Calculated properties

[r²SCAN+rVV10] pristine β-Ga₂O₃(010), etch step *OH + *OH → *O + H2O(g) (H2O forming from OH and a neighbouring OH; once the site has reacted with 2 HF), supercell cross-section 1.37 nm² (remark: the initial surface may have a lower form; the saddle covers only a later part of the step; the surface is metastable, as it has a lower form): zero-point vibrational energy correction to the barrier = -0.10 eV
[r²SCAN+rVV10] Si2Cl6 adsorbed on chlorinated rutile TiO2(110), with 2.6 terminal Cl and 2.6 bridging Cl per nm², coverage 0.87 per nm², intact: adsorption-induced vacuum level shift = -0.26 eV
[DFT (r2SCAN)] TaSi2 (P6222), free-standing 0.83 nm diameter [2-1-10] nanowire, 18 atoms per repeat, as Ta6Si12, 300 K, current along the wire (remark: not checked against measurements; partly reconstructed from the ideal cut): ballistic conductance = 3.35 G₀, G_ballistic/A = 0.478 ×10¹⁵ S/m², bulk-normalized ballistic conductance per area = 1.28, conductivity normalised by its bulk value at the same constant τ = 1.40
[harmonic transition-state theory on optB88-vdW//rev-vdW-DF2] the reaction Ru(C6H6)(chd)* → Ru(cyclo[CCHCHCHCHCH])(chd)* + H* on Al-terminated RuAl(100) precovered with 1.2 chd per nm², 1.61 nm² cell, chd: 1,3-cyclohexadiene (remark: the same calculation in rev-vdW-DF2 missed its lab check on clean surfaces' barriers; the barrier may be too low, as DFT didn't follow the whole path; any barrier to entering the layer is left out; may be too fast, as any rise to the separated fragments isn't counted): log10 γ (reaction probability per gas-phase collision with the surface, no blocking by the layer, 300 °C) = -2.2
[ωB97X-D3(BJ)] post-reaction complex of the gas-phase protolysis PtF₆ + N₂H₄ → Pt(NH₂NH)F₅ + HF, total spin 1: molar entropy at 298 K and 1 bar referenced to the isolated reactants = -117.6 J/(mol K), sum of Hirshfeld atomic charges Σq over the fragment from reactant 1 = -0.49 e, total spin population on the atoms of the first reactant = 1.03
[HSE06-D3(BJ) on r²SCAN+rVV10 geometries] bilayer of GaSe-type GaInS2 (S-Ga-In-S from the bottom) sliding from AbbA BccB to AbbA CaaC stacking, anion positions in capital letters, lowest atomic plane first (remark: not checked against measurements): change in the electrostatic potential step (top vacuum minus bottom vacuum) = -5.4 mV, magnitude of ΔP_2D/2 on switching (out-of-plane dipole per unit area) = 0.024 pC/m
[r²SCAN+rVV10] GaN(10-10), with one F on each top Ga and one H on each top N, after replacing 4.1 N per nm² by 3 F each, reaction N(surface) + 3 HF(g) → 3 F(surface) + NH3(g), 0.99 nm² cell (remark: not checked against measurements): average ΔE of reaction over the coverage range from zero to the present coverage = -1.78 eV, coverage-averaged reaction energy, 3.0 nm⁻² → this coverage = -1.78 eV
[DFT (r2SCAN)] AlAs (F-43m) with Ge on 6.25% of the As sites (1.4×10²¹ cm⁻³), periodic array of neutral dopants, at the undoped r2SCAN lattice, no spin-orbit coupling (remark: not checked against measurements): Fermi level penetration into the valence band (rigid bands of the pure host, same hole density) = 0.228 eV, electronic density of states at E_F from the undoped band structure, held rigid with the same number of valence band holes = 9e+21 per eV per cm³
[RPBE//rev-vdW-DF2] NH₃_ad on the iridium (111) facet already bearing Cp ligands at a surface density of 1.9 nm⁻², cell cross-section 1.61 nm^2 (remark: the same calculation in rev-vdW-DF2 missed its lab check on clean surfaces; the layer has a lower arrangement that the search missed): adsorbate binding energy (negative = attractive) = -0.30 eV
[rev-vdW-DF2] adlayer of CN on the Al-terminated (110) surface of D0₂₃-type ZrAl₃, cell cross-section 1.47 nm^2 (remark: not checked against measurements; the surface itself rearranges): adsorbate formation energy, averaged over all adsorbates at 4.1/nm², with respect to CH₄(g), NH₃(g) and H₂(g) = 1.96 eV, adsorbate formation energy, averaged over all adsorbates at 6.8/nm², with respect to CH₄(g), NH₃(g) and H₂(g) = 2.08 eV, adsorbate formation energy, averaged over all adsorbates at 8.2/nm², with respect to CH₄(g), NH₃(g) and H₂(g) = 2.14 eV
[DFT (r2SCAN)] orthorhombic IrSi (iridium monosilicide) (Pnma), Os interstitial migration, b is the shortest and c the longest lattice vector (remark: not checked against measurements): diffusion barrier along [010] = 2.14 eV, E_m in the (001) plane = 2.63 eV, 3D migration barrier = 2.65 eV, dissolution energy of Os at the rate-limiting saddle point (reference: bulk osmium) = 4.99 eV
[binary-encounter-Bethe (BEB) theory on G0W0 levels//ωB97X-D3(BJ)] gaseous Zr(NHMe)4, name: tetrakis(methylamido)zirconium (remark: not checked against measurements): maximum total electron ionization cross section σ_max = 29.4 Å², position of the maximum in the electron ionisation cross-section = 72 eV
[r²SCAN+rVV10] clean Rh(111), band of the symmetric Co-C stretch of CH bonded to two C and Co (one mode per cell) at the reacting site after the step CoCp(CO)2 → Co(C5H5)(CO)* + CO*, supercell cross-section 1.0 nm² (remark: such values missed their lab check in r2SCAN+rVV10; the product may have lower forms): harmonic frequency = 407 1/cm, harmonic wavenumber after deuteration (H → D) = 392 1/cm
[r²SCAN-D4/SMD//B3LYP-D4] Cd–Se bond cleavage in Cd(OH)(H₂O)₂-SeH (a cluster model of CdSe) by HBr in aqueous solution, extra explicit H2O: 3, etchant: 1 mol/L, preassociated, pathway: metal binds incoming ligand first (remark: this method missed its lab check; the change with temperature is unreliable; the metal has fewer neighbors than in many solids, so may react far more easily than its film; the metal may hold too few waters; ωB97M-V's barriers on metals are below measured ones): per-bond log10 TST rate (rate in s⁻¹) for 1 M preassociated etchant at T = 80 °C = 5.4
[HSE06 on r²SCAN+rVV10 geometries] Ca-doped polar orthorhombic Hf₀.₅Zr₀.₅O₂ (Pca2₁) with Ca on 6.25% of cation sites and charge-compensating vacancies on 3.12% of O sites, epitaxially strained to the (001) plane of the polar phase at -2% biaxial strain, in its own lowest-energy orientation, single Hf₁₅Zr₁₅Ca₂O₆₂ SQS (remark: not checked against measurements): energy of the highest filled state with respect to the polar Pca2_1 film's, with the anions as the alignment reference = -0.04 eV, anion-aligned conduction band edge, with the polar Pca21 film's conduction band edge as zero = -0.07 eV
[PBE0-D3(BJ) on r²SCAN+rVV10 geometries] trigonally bonded (sp²) a-BN, reaction B-N + H2S → B-SH + H-N of one molecule with one B-N bond, one scissile bond of 1.48 Å chosen for a low-energy transition state and product, 3 N around the attacked B, 3 B around the leaving N at 102° and 143° to the scissile bond (remark: the same calculation in r2SCAN+rVV10 missed its lab check on reaction energies; the glass is a bond-switching model; other bonds change too): net reaction energy E_rxn (reference: molecule in vacuum and empty glass matrix, negative values favorable) = -2.15 eV